PET-OMat-S (machine-learned potential) run on PbGeC2 (P-4m2), neutral C vacancy, 32-atom cell, from the pure elements finished: defect formation enthalpy ΔHf = -0.6 eV
PBEsol run on Li3Bi (P6_3/mmc, No. 194), Sb_Bi, substituted fraction x = 1/6 finished: energy of substitution = -0.3 eV